Computed values

- GaAs (gallium arsenide), interstitial C atom, charge +1, spin 1/2, about C2v symmetry, nucleus: As with 1 C at 1.92 Å and 3 Ga at 2.46 to 2.61 Å, 1.92 Å from the atom with the most spin, mean of 2 alike: PBEsol on HSE06 geometries (remark: the isotropic part lacks core polarization; in a test radical the isotropic part was over 25% off the all-electron value) isotropic part of the ⁷⁵As hyperfine interaction -17.8 MHz, b(⁷⁵As) (anisotropic hf term, A∥ = a + 2b) -7.59 MHz
- low quartz (SiO$_{2}$), defect pair of As on the Si site and interstitial O, charge 0, spin 1/2, about C1 symmetry, nucleus: As with 5 O at 1.71 to 1.78 Å, part of the defect, 1.72 Å from the atom with the most spin: PBEsol on HSE06 geometries (remark: the isotropic part lacks core polarization; in a test radical the isotropic part was over 25% off the all-electron value) isotropic part of the ⁷⁵As hyperfine interaction -140 MHz, b(⁷⁵As) (anisotropic hf term, A∥ = a + 2b) -1.92 MHz